{"formula": "PdC4N2H6Br2", "sg": "P21/c", "xc": "r2SCAN+rVV10 shifted to the HSE06 gap", "n(589 nm) at 24° from the a axis": 1.77, "index of refraction along b at a wavelength of 589 nm": 1.88, "principal index of refraction at λ = 589 nm with vibration direction 24° from c": 1.94}
{"formula": "Na3Cr2PaS6", "sg": "C2/m", "xc": "r2SCAN meta-GGA", "magnetic moment on the chromium atom [μ_B]": 3.35, "magnetic moment on the protactinium atom [μ_B]": 0.61}
{"formula": "Cu1 F6 Sr2", "sg": "I4/mmm", "xc": "r2SCAN meta-GGA", "d_NN(Cu–F) [Å]": 1.85, "d_NN(Sr–F) [Å]": 2.46}
{"formula": "Cs2NiPu3O12", "sg": "P-1", "xc": "r2SCAN+U", "d_NN(Pu–O) [Å]": 1.84, "d_NN(Ni–O) [Å]": 2.02, "d_NN(Cs–O) [Å]": 3.24}
{"formula": "Al4 As4 Se1 Zn1", "sg": "R3m", "xc": "r2SCAN meta-GGA", "per-atom electron population of the occupied Zn(3d) states": 10, "VBM-referenced center of mass of the occupied Zn 3d partial DOS [eV]": -6.80, "per-atom electron population of the occupied Al(3p) states": 1.7, "per-atom electron population of the occupied As(4s) states": 1.4, "VBM-referenced center of mass of the occupied As 4s partial DOS [eV]": -10.74, "per-atom electron population of the occupied As(4p) states": 4.0}
{"formula": "BaInSb", "sg": "Cm", "case": "121Sb Mössbauer spectrum", "xc": "r2SCAN+rVV10", "average isomer shift relative to InSb [mm/s]": 0.28}
{"formula": "MgHf3Pd4", "sg": "P4/mmm", "xc": "r2SCAN meta-GGA", "color coordinate L*": 69, "CIELAB red-green coordinate a*": 6, "b* coordinate in CIELAB colour space": 9, "chroma (C*_ab)": 11}
{"formula": "Na4 O5 Re1", "sg": "P-1", "xc": "r2SCAN shifted to the HSE06 gap", "calculated absorption onset energy minus bandgap [eV]": 0.03, "absorption threshold for vertical transitions at α = 10 μm⁻¹ [eV]": 1.77, "direct absorption coefficient at 589 nm [per μm]": 11, "photovoltaic efficiency limit of a 0.5 μm film from direct optical transitions [%]": 19.3}
{"formula": "LiBaTmTe3", "sg": "Cmcm", "xc": "HSE06 hybrid DFT", "remark": "4f levels left out", "calculated smallest valence-to-conduction band separation at the same k-point [eV]": 1.75, "calculated E_gap with SO coupling [eV]": 1.27, "calculated lowest direct bandgap including spin-orbit interaction [eV]": 1.61}
{"formula": "Zr3NiPd3As4", "sg": "Pm", "xc": "r2SCAN meta-GGA", "density of states at the Fermi energy [per eV per atom]": 0.12}
{"formula": "La3Mg4Ga4", "sg": "Immm", "xc": "r2SCAN meta-GGA", "remark": "metallic, and in good metals electrons carry most of the heat", "ratio of bulk modulus to shear modulus": 1.31, "longitudinal speed of sound [km s⁻¹]": 4.76, "sound velocity v_T (shear mode) [km s⁻¹]": 2.93, "average sound velocity [km s⁻¹]": 3.23, "Θ_D [K]": 333, "minimum lattice contribution to the thermal conductivity [W m-1 K-1]": 0.71}
{"formula": "B1 F4 Rb1", "sg": "Pnma", "xc": "r2SCAN meta-GGA", "principal EFG component V_zz at the Rb site [×10²¹ V/m²]": -1.79, "asymmetry parameter of the electric field gradient at Rb": 0.83, "absolute value of the nuclear quadrupole coupling constant of rubidium [MHz]": 5.77, "highest pure quadrupole resonance frequency of rubidium [MHz]": 3.20, "principal EFG component V_zz at the B site [×10²¹ V/m²]": -0.132, "asymmetry parameter of the electric field gradient at B": 0.73}